vdW-DF-cx run on ScSbTe (Pnma) finished: magnetic moment per atom = 0.00 μB per atom
r²SCANh run on tetragonal Al2MgSiN4 (I-42m) finished: magnetic moment per atom = 0.00 μB per atom